Compound; Space group; Case; Functional; Remark; Result
Pd5NiGeSi2(0 1 0) slab; Amm2; film thickness 16.9 Å; DFT-r2SCAN; -; mean density of states in a window of roughly ±0.2 eV centred on E_F 0.220 states/eV per atom
NiGa2Al; P21/m; neutral Al-site vacancy (V_Al), 24-site supercell; r2SCAN-L; -; mean density of states in a window of roughly ±0.4 eV centred on E_F 0.318 states/eV per atom
Fe7Ir; P4/mmm; -; PBEsol+DMFT; -; "largest persistent d-electron local moment in the paramagnet 2.031 Bohr magnetons; largest instantaneous d-electron local moment 2.466 Bohr magnetons"
CaAu2AgAl2(11-20) slab; P-3m1; film thickness 11.1 Å; r2SCAN+SOC; doubtful: it includes the strain energy of another functional's geometry; surface energy per unit area 1.08 J/m²
TiTa2Nb2; C2/m; -; PET-OMat-S (machine-learned potential); -; compression modulus 160 GPa
AgGaP2Se4S2; C2; -; DFT-r2SCAN; -; "photon energy at which the absorption coefficient reaches 10 μm⁻¹ 2.619 eV; spectral reflectance at 589 nm 26.22 %; real refractive index (589 nm) 3.084; optical extinction coefficient at a wavelength of 589 nm 0.200; real refractive index (193 nm) 2.454; optical extinction coefficient at a wavelength of 193 nm 1.705"
AgIn5S4Se4; P-42m; -; DFT-HSE06; -; "theoretical largest spacing between adjacent energy levels near the Fermi level 1.228 eV; theoretical gap between the highest occupied and lowest unoccupied levels 1.228 eV"
K2AcBiSe4; P2/m; neutral Cu interstitial, 32-atom cell, from the pure elements; DFT-HSE06; doubtful: it includes the strain energy of another functional's geometry; ΔE_f 1.32 eV